Calculated properties

TiPd$_{5}$Te (P4/mmm) / DFT-r2SCAN / mass per unit volume 9.80 g/cm³ / ΔE vs. competing phases 68 meV per atom / cohesive energy per atom 4.38 eV atom⁻¹ / total DOS at the Fermi energy 0.78 per eV per atom
Hf$_{2}$(CN$_{2}$)N$_{2}$ (P$\bar{3}$m1) / r2SCAN+rVV10 / mass per unit volume 8.28 g/cm³ / ΔE vs. competing phases -34 meV per atom / cohesive energy per atom 7.12 eV atom⁻¹
ordered Mg$_{0.5}$Zn$_{0.5}$SnAs$_{2}$ (I$\bar{4}$), (1 1 6) surface plane / r2SCAN+rVV10 / E$_{surf}$ 0.85 J/m²
ScTi3C3N (R3m), (01-18) surface / DFT-r2SCAN / E$_{surf}$ 1.60 J/m²